formula; space group; system; functional; remark; result
SnPbI₄; P2/m, monoclinic; two-dimensional crystal, 2-layer slab; PBE+D3(BJ); -; cleavage energy 0.21 J/m^2
NbSiC2; P63mc; -; DFT-LDA; -; "a-axis lattice constant 3.161 Å; unit cell dimension c 10.97 Å; density 5.073 g/cc; mean distance to the closest neighbouring atom 1.940 Å; shortest interatomic distance 1.905 Å"
(100) Pb₂SSe surface; P4/nmm, tetragonal; t_film = 8.5 Å; PET-OMat-S (machine-learned potential); -; surface formation energy 0.22 J/m^2
GaScN₂; P4̄m2, tetragonal; -; DFT (PBEsol); -; "calculated widest DOS gap near the Fermi level E_F 1.898 eV; calculated gap between the highest occupied and lowest unoccupied levels 1.898 eV"
ThCr2Si2-type Co₂LaP₂; -; -; DFT (PBEsol); -; volume 15.4 A^3/atom
NbTaAsP; Imm2, orthorhombic; Si on the As site, 1-in-9 replacement; DFT (PBE); -; "a-axis lattice constant 3.374 Å; b lattice parameter 3.434 Å; unit cell dimension c 11.55 Å; average distance from the dopant site to its 6 nearest neighbors 2.600 Å; volume change per atom -0.238 %"
CrOCl; Pmmn, orthorhombic; neutral native O interstitial, 24-atom supercell, referenced to the pure elements; r2SCAN meta-GGA; doubtful: it includes the strain energy of another functional's geometry; formation energy E_f 0.70 eV
CoCu; -; (11-20) film, about 7 Å thick; DFT-LDA; -; "mean density of states in a window of roughly ±0.2 eV centred on E_F 1.193 states/eV per atom; spin polarization around the Fermi energy -73.26 %; maximum local spin moment 1.715 μB"
Rh₃LiNa₂O₆; C2/m, monoclinic; -; SevenNet-l3i5 (machine-learned potential); -; "transverse acoustic velocity v_T in polycrystalline form 2.868 km s⁻¹; Debye temperature from elastic constants 432.7 K"
(101̄0) In₆PN₅ surface; P31m, trigonal; t_film = 10.9 Å; DFT (PBEsol); -; surface formation energy 1.30 J/m^2
TiHf₃S₈; P2/m, monoclinic; two-dimensional crystal, 1L nanosheet; DFT-LDA; doubtful: it includes the strain energy of another functional's geometry; formation energy -1.67 eV atom⁻¹
(112̄0) InGdN₂ surface; R3̄m, rhombohedral; t_film = 5.2 Å; HSE06+D3(BJ); -; maximum local spin moment 6.880 μB